{"formula": "YbMg11Ni4O16", "sg": "I4/mmm", "xc": "DFT (r2SCAN)", "largest site-resolved magnetic moment [μB]": 1.50, "magnetization [T]": 0.00, "abs(P(E_F)) [%]": 0.00, "lowest energy among non-FM spin configurations, referenced to FM [meV per magnetic atom]": -144}
{"formula": "V2SF4", "sg": "P4/nmm", "xc": "r2SCAN+U", "largest site-resolved magnetic moment [μB]": 1.50, "magnetization [T]": 0.00, "lowest energy among non-FM spin configurations, referenced to FM [meV per magnetic atom]": -3}
{"formula": "Fe4N", "sg": "P312", "xc": "DFT (PBEsol)", "largest site-resolved magnetic moment [μB]": 1.95, "magnetization [T]": 1.80, "abs(P(E_F)) [%]": 27, "lowest energy among non-FM spin configurations, referenced to FM [meV per magnetic atom]": 45, "experiment": "Fe4N (E2_1 cubic, Pm-3m): ordered moment = 2.01 μB (for Fe, 3c site); Fe4N (cubic, Pm-3m): saturation magnetisation = 1.89 T (298 K)"}
{"formula": "KBaMnFeVO5(PO4)", "sg": "C2/m", "xc": "r2SCAN+U", "largest site-resolved magnetic moment [μB]": 4.00, "magnetization [T]": 0.00, "lowest energy among non-FM spin configurations, referenced to FM [meV per magnetic atom]": -61.4}
{"formula": "NiRuTaO6", "sg": "Cmmm", "xc": "hybrid DFT (HSE06)", "largest site-resolved magnetic moment [μB]": 1.69, "magnetization [T]": 0.12, "lowest energy among non-FM spin configurations, referenced to FM [meV per magnetic atom]": -75}
{"formula": "SrRhAl", "sg": "P3m1", "xc": "DFT (r2SCAN)", "remark": "the magnetic order is undecided", "largest site-resolved magnetic moment [μB]": 0.12, "magnetization [T]": 0.00, "abs(P(E_F)) [%]": 13}
{"formula": "Mg3Mn2O5", "sg": "R-3m", "xc": "r2SCAN+U", "largest site-resolved magnetic moment [μB]": 4.22, "lowest energy among non-FM spin configurations, referenced to FM [meV per magnetic atom]": -69}
{"formula": "ScMnB4", "sg": "Pbam", "xc": "DFT (r2SCAN)", "largest site-resolved magnetic moment [μB]": 1.77, "magnetization [T]": 0.00, "abs(P(E_F)) [%]": 0.00, "lowest energy among non-FM spin configurations, referenced to FM [meV per magnetic atom]": -12}